First-principles data

A C_N center (site 2 of 7) in Y3Sc2Al2N7 (space group R3m, no. 160) (substitution level 1/21) was studied in DFT (r2SCAN) (remark: doubtful), where its substitution energy equals 3.72 eV.

A Sb_Sn center (site 1 of 2) in a sheet of TaSn3Se8 (substitution level 1/6) was studied in r²SCAN+rVV10 (remark: doubtful: it includes the strain energy of another functional's geometry), where its substitution energy equals 0.24 eV.

La2YLuO6 (space group Cm, no. 8) was studied in DFT (PBE), where its volume per atom equals 14.8 Å³/atom.

In experiments on LiCoO2 (P63mc), a = 2.806, c = 9.52 Å (O2). In experiments on LiCoO2 (layered rhombohedral, R-3m), the density is 5.05 g/cm³. O2-lithium cobalt dioxide was studied in DFT (PBEsol), where its cell length a equals 2.801 Å, its c-axis length equals 9.394 Å, its calculated density equals 5.092 g/cm³, its average nearest-neighbor distance ⟨d_NN⟩ equals 1.943 Å and its min. internuclear distance equals 1.907 Å.

Within DFT (PBEsol), TiO (space group P-6m2) (remark: doubtful) is found to have a density of states within about 0.2 eV of the Fermi energy of 0.033 states/eV per atom.

An O_i (q = 0) center in Rb4GaVF12 (space group P-3m1, no. 164) (calculated in a cell of 36 atoms) was studied in B3LYP, where its calculated maximum bandgap in the neighbourhood of the Fermi energy equals 2.887 eV and its calculated ε(lowest unoccupied) − ε(highest occupied) equals 2.887 eV.

Within DFT (LDA), a Sc_Ti center in 1T-titanium disulphide (+3% equibiaxial strain parallel to (0001), Sc doping level 16.7%) is found to have a density of states within about 0.4 eV of the Fermi energy of 0.235 states/eV per atom.

1T-palladium ditelluride (11-20) (thickness t = 6.1 Å) was studied in DFT (PBE), where its E_vac − E_F equals 4.41 eV.

Within rev-vdW-DF2, an ultrathin sheet of AuTlI4 (space group P21/c, no. 14) (1-layer-thick film) is found to have an electron affinity χ of 5.43 eV.

VTaC2 (space group P4/mmm, no. 123) was studied in DFT (PBEsol) (remark: without LO-TO splitting), where its ω_max(Γ) equals 703 1/cm.

Within DFT (r2SCAN), an ultrathin sheet of vanadium(IV) selenide (VSe2) (space group P-3m1, no. 164) (thickness of 2 layers) (remark: not the ground state) is found to have a magnetization M of 0.33 μ_B/atom.

AlGaP2 (space group Cm, no. 8) was studied in WC, where its formation energy per atom equals -0.50 eV atom⁻¹.

Within MACE-MPA-0 (machine-learned potential), Al4AsPSb2 (space group Cm, no. 8) is found to have a shear modulus (VRH average) of 30.25 GPa, a VRH-averaged elastic modulus E of 78.64 GPa, a maximum zone-centre vibrational frequency of the computational cell of 377.8 1/cm and a mixing energy relative to Al2AsSb and Al2PSb in the Cm structure of 2.173 meV atom⁻¹.

A V_Si (q = 0) center in CsCl-type ruthenium monosilicide (space group Pm-3m, no. 221) (Ru-rich case, periodic cell with 32 atoms) was studied in PET-OMAD-S (machine-learned potential), where its formation enthalpy equals -0.10 eV.

Within DFT (LDA), a Ge_Si (q = 0) center (site 2 of 2) in GeSi3O8 (space group C2, no. 5) (calculated in a cell of 24 atoms) is found to have a calculated maximum bandgap in the neighbourhood of the Fermi energy of 4.308 eV and a calculated ε(lowest unoccupied) − ε(highest occupied) of 4.308 eV.

VWN2 (space group Imm2, no. 44) was studied in PET-OMat-S (machine-learned potential), where its bulk modulus B_0 equals 364 GPa.

ScZrTiTaO8 (space group I-4, no. 82) was studied in SevenNet-l3i5+D3(BJ) (machine-learned potential), where its formation energy per atom equals -3.16 eV atom⁻¹.

A Mg_Al center (site 5 of 5) in InAl5N6 (space group Cm, no. 8) (substitution level 1/15) was studied in PBE+D3 (remark: doubtful: it includes the strain energy of another functional's geometry), where its substitution energy equals 2.90 eV.

ZrNb3 (010) (space group Cmmm, no. 65) (thickness t = 9.6 Å) was studied in DFT (PBEsol), where its surface energy γ equals 1.97 J/m².

An ultrathin sheet of In3GaSe4 (space group Pm, no. 6) (thickness of 2 layers) was studied in PBE+D3(BJ), where its harmonic average of the effective mass of holes over crystal directions equals 2.072 mₑ.

Measurements on Li (phase not stated) find a work function of 2.9 eV (polycrystal, not well substantiated, field emission). hcp elemental lithium (0001) (thickness t = 5.0 Å) was studied in revPBE, where its E_vac − E_F equals 3.48 eV.

A V_Ge (q = 0) center in GST-124 (GeSb2Te4) (space group R-3m, no. 166) (calculated in a cell of 28 atoms) was studied in DFT (r2SCAN), where its density of states within about 0.4 eV of the Fermi energy equals 0.413 states/eV per atom.

Within DFT (PBEsol), WSiC2 (11-20) (space group P63mc, no. 186) (thickness t = 4.6 Å) is found to have a density of states within about 0.2 eV of the Fermi energy of 0.325 states/eV per atom.

Within optB88-vdW, half-Heusler LuPtBi (110) (thickness t = 11.8 Å) (remark: doubtful: it includes the strain energy of another functional's geometry) is found to have a surface energy γ of 1.15 J/m².